First-principles data

- vacuum-separated Hf$_{0.5}$Zr$_{0.5}$O$_2$ (010) slab containing 6 cation planes and constructed from the non-centrosymmetric orthorhombic structure (space group Pca2_1), polar axis c, Hf and Zr in alternate planes, 2×1 cell, bare, doped with 1 Ti for Hf per 53 Å² cell, dopants in the middle layers: one-shot HSE06 on r2SCAN+rVV10 orbitals and geometries (remark: not checked against measurements; the k-mesh can miss a band edge) ionization energy of the surface with the higher vacuum level 8.89 eV, ionization potential (IP) at the face with the lower vacuum level 8.70 eV, electron affinity of the surface with the higher vacuum level 3.95 eV, EA (lower-vacuum-level face) 3.75 eV, theoretical energy band gap (counting any surface states) 4.94 eV
- rhombohedral perovskite lanthanum aluminate, tin substitutional on aluminum (Sn$_\text{Al}$), total spin moment of 1 μB in the 0 charge state and 0 μB in the -1 charge state: DD-r2SCAN + one-dimensional multiphonon theory with HSE06 coupling (remark: one charge is never the lowest (negative U); from an extrapolated curve; such values missed their lab check badly, and real capture can be far faster) electron capture cross-section σ$_n$ at 300 K via direct multiphonon emission, defect charge q = 0 before capture 4.7e-15 cm²